Simulation summary

Ga3IrZr3 (Cmcm, #63) by r2SCAN → mean Bader basin volume (Zr) 15.7 Å³, mean Bader basin volume (Ir) 24.4 Å³, mean Bader basin volume (Ga) 18.5 Å³
MnCdRb2F6 (Fm-3m, #225) by r²SCAN+U → electron density of states mass 0.51 m_e, effective density of conduction states at 300 K 9e+18 per cm³, distance to the next conduction band of its spin 1.58 eV, hole mass 1.7 m_e, hole density of states mass 3.1 m_e, effective density of valence states at 300 K 1.4e+20 per cm³
AuPd5Mn2 (Pbam, #55) by r2SCAN → resistivity times mean free path along worst axis 12.4 ×10⁻¹⁶ Ω m², spin polarisation of current 37 %
InTl2NaCl4 (P2/m, #10) by r²SCAN+rVV10 → mean Bader charge (Na) 0.89 e, mean Bader charge (Tl) 0.72 e, mean Bader charge (In) 0.78 e, mean Bader charge (Cl) -0.78 e
MnAu2(CN)8·8H2O (P-1, #2) by r²SCAN+rVV10 shifted to the HSE06 gap → refractive index at long wavelengths 1.61, electronic permittivity 2.58, refractive index at 589 nm 1.63, birefringence at long wavelengths 0.210, birefringence at 589 nm 0.228, Abbe number 37
AlCu5 (P-62m, #189) by r2SCAN → formation energy -0.14 eV per atom
Ca8MgRh2 (C2/m) by r2SCAN → absorption of a small sphere in water (400 to 700 nm) 39 μm²/μm³, absorption of a small sphere in water (700 to 1350 nm) 7.2 μm²/μm³
LiK2SbO4 (I-4, #82) by r2SCAN → distance to the next valence band 0.00 eV
In5Pt4La2 (Fmmm, #69) by r2SCAN → bulk modulus 104 GPa
Ba3Be2B5O13H (Cm, #8) by r²SCAN shifted to the HSE06 gap → refractive index at 589 nm (at 45° from a) 1.63, refractive index at 589 nm (along b) 1.68, refractive index at 589 nm (at 24° from c) 1.68
Y2CoS2O14Te2 (P-1, #2) by r²SCAN+U shifted to the HSE06 gap → refractive index at long wavelengths 1.78, electronic permittivity 3.18, refractive index at 589 nm 1.81, birefringence at long wavelengths 0.091, birefringence at 589 nm 0.102, Abbe number 42
Na3Pr2TbTe6 (C2/m) by r²SCAN+rVV10 → mean Bader charge (Na) 0.86 e, mean Bader charge (Pr) 1.78 e, mean Bader charge (Tb) 1.79 e, mean Bader charge (Te) -1.32 e
CuCaBa2Sb2F14 (C2/c, #15) by r²SCAN+U → quadrupole coupling size (Ca) 2.30 MHz, highest NQR line (Ca) 0.467 MHz, field gradient Vzz (Cu) -16.7 ×10²¹ V/m², field gradient's asymmetry (Cu) 0.11, quadrupole coupling size (Cu) 88.9 MHz, highest NQR line (Cu) 44.5 MHz
PdHo2Ge6 (Amm2, #38) by r2SCAN → field gradient Vzz (Pd) -3.61 ×10²¹ V/m², field gradient's asymmetry (Pd) 0.21, quadrupole coupling size (Pd) 57.6 MHz, highest NQR line (Pd) 17.1 MHz
Pd12TiMg3 (P4/mmm, #123) by r2SCAN → nearest neighbours (Pd–Pd) 2.72 Å, nearest neighbours (Ti–Pd) 2.72 Å, nearest neighbours (Mg–Pd) 2.77 Å
GaPdRuMn (F-43m, #216) by r2SCAN → mean Bader basin volume (Mn) 10.3 Å³, mean Bader basin volume (Ru) 17.2 Å³, mean Bader basin volume (Pd) 16.5 Å³, mean Bader basin volume (Ga) 11.8 Å³
MnP4O12 (Pbcn, #60) by r²SCAN+U → magnetisation 0.15 T
KEuCu2F8 (I422) by r²SCAN+U → energy above hull 18 meV/atom, density 4.68 g/cm³
WSr3O5Cl2 (Cmcm, #63) by r2SCAN → calculated least direct gap 4.02 eV, calculated band gap with spin-orbit coupling 4.00 eV
CeCs2Cl6 (P-3m1, #164) by r²SCAN+rVV10 → bulk over shear modulus 1.91, longitudinal sound speed 2.90 km/s, transverse sound speed 1.61 km/s, mean sound speed 1.79 km/s, Debye temperature 169 K, minimum lattice thermal conductivity 0.34 W/(m K)
pyrite-type Bi2Pt (Pa-3, #205) by r²SCAN+rVV10 → bulk modulus 98 GPa
Ru6Mn7 (C2, #5) by r2SCAN → calculated band gap 0.00 eV
PdS (P42/mmc) by r2SCAN → field gradient Vzz (S) 4.01 ×10²¹ V/m², field gradient's asymmetry (S) 0.00, quadrupole coupling size (S) 6.73 MHz, highest NQR line (S) 3.37 MHz
IrRuCaB2 (I-4m2, #119) by r2SCAN → states at the Fermi level 0.29 per eV per atom